Ge(111), with one Cl on each top Ge atom, after adsorbing 7.2 O per nm², 1.25 nm² cell by r2SCAN+rVV10 (remark: a rebuilt layer, which a real surface needn't reach; from a provisional projection) -> pre-modification mean ICOHP of the Ge-Ge back bonds that survive, at surface Ge that becomes bonded to 1 added O -5.23 eV, avg. ICOHP (Ge–Ge back bonds, intact), after modification, surface Ge bound to 1 added O -5.37 eV
initially bare Si0.5Ge0.5(100)-p(2×2) with buckled dimers after adsorption of 13.1 O per nm², 1.23 nm² cell by r2SCAN+rVV10 (remark: a rebuilt layer, which a real surface needn't reach; from a provisional projection; one random arrangement of the alloy) -> pre-modification mean ICOHP of the Ge-Ge back bonds that survive, at surface Ge that becomes bonded to 1 added O -4.64 eV, avg. ICOHP (Ge–Ge back bonds, intact), after modification, surface Ge bound to 1 added O -4.81 eV